DFT results

compound & space group & system & theory & remark & surface energy [J/m²] \\
\hline
CsF$_6$LaRb$_2$(010) surface & C2/m & 7.0 Å slab & vdW-DF3-opt1 & doubtful: it includes the strain energy of another functional's geometry & 0.2 \\
AgLa$_2$Sc(110) surface & P4mm & 5.0 Å slab & r2SCAN+SOC & doubtful: it includes the strain energy of another functional's geometry & 0.8 \\
CoGe$_2$Nb(101) surface & P4/nmm & 13.5 Å slab & HSE03 & doubtful: it includes the strain energy of another functional's geometry & 1.9 \\
InAl2PSb2 & P3m1 & (11-20) surface, 4.3 Å film & r2SCAN+SOC & doubtful: it includes the strain energy of another functional's geometry & 0.4 \\